First-principles data

[r2SCAN ΔSCF on r2SCAN+rVV10 geometries] amorphous HfO2 with a surface fluorine density of 6.7 nm⁻², C atom (in C2H3O2; bonded to 2 O and C) of reacted acetic acid (split into C2H3O2 (on Hf) and H (on O)), areal coverage of 0.84 per square nanometer (remark: its lab check passed, but had no case like this; one small patch, and a learned potential made the glass; the surface is metastable, as it has a lower form; other products may be lower; less sure, as electrons probably drifted into a level that the hole pulls down): C 1s core ionization energy (relative to the vacuum level of the surface with no adsorbate, calibrated using one experimental peak) = 294.72 eV
[r2SCAN ΔSCF on r2SCAN+rVV10 geometries] dehydrated a-SiO2 surface carrying free OH groups (1.4 per nm²) alongside strained, exposed Si atoms, C atom (bonded to 3 H and C; C-C 1.47 Å) of intact adsorbed acetone, areal coverage of 0.69 per square nanometer (remark: its lab check passed, but had no case like this; one small patch, and a learned potential made the glass; the surface is metastable, as it has a lower form; at best metastable, as a reacted form is lower): C 1s core ionization energy (relative to the vacuum level of the surface with no adsorbate, calibrated using one experimental peak) = 291.81 eV
[PBEsol ΔSCF on r2SCAN+rVV10 geometries] Ru(0001) (clean surface), C atom (in CH3AlCl; bonded to 3 H and Al) of reacted AlMeCl2 (split into CH3AlCl (on Ru) and Cl (on Ru)), areal coverage of 0.99 per square nanometer (remark: its lab check passed, but had no case like this; other products may be lower): C 1s XPS peak position on a Fermi-referenced binding-energy scale calibrated with one measured line = 283.04 eV
[PBEsol ΔSCF on r2SCAN+rVV10 geometries] clean (100) surface of silicon with p(2×2) ordering of buckled dimers, C atom (bonded to 3 H and N) of intact adsorbed MeNH2, areal coverage of 0.85 per square nanometer: C 1s core ionization energy (relative to the vacuum level of the surface with no adsorbate, calibrated using one experimental peak) = 291.55 eV
[RPBE ΔSCF on r2SCAN+rVV10 geometries] Mo(110) (clean surface), C atom (in CO; bonded to O, and to 3 Mo of the surface) of reacted tricarbonyl(2,3-dimethylbutadiene)ruthenium (split into C8H10O2Ru (on Mo) and CO (on Mo)), areal coverage of 0.89 per square nanometer (remark: its lab check passed, but had no case like this; other products may be lower): C 1s XPS peak position on a Fermi-referenced binding-energy scale calibrated with one measured line = 284.82 eV
[PBEsol ΔSCF on r2SCAN+rVV10 geometries] hydroxylated α-Al2O3(0001), with 15.3 bridging OH per nm², C atom (in C6H17HfN2O; bonded to 3 H and N; one of 2 alike) of the adsorbed product of the step O-Hf(NEtMe)3* + H2O → O-Hf(NEtMe)2(OH)* + HNEtMe (earlier: Hf(NEtMe)4 binds at O-H and loses NEtMe as HNEtMe), coverage 0.73 per nm² (remark: its lab check passed, but had no case like this; the product may have lower forms): C 1s core ionization energy (relative to the vacuum level of the surface with no adsorbate, calibrated using one experimental peak) = 289.46 eV
[PBEsol ΔSCF on r2SCAN+rVV10 geometries] clean RuAl(110) surface, C atom (bonded to 2 H, C and Zn, and to Ru of the surface; one of 2 alike) of intact adsorbed ZnEt2, areal coverage of 1.00 per square nanometer (remark: its lab check passed, but had no case like this; at best metastable, as a reacted form is lower): C 1s XPS peak position on a Fermi-referenced binding-energy scale calibrated with one measured line = 283.82 eV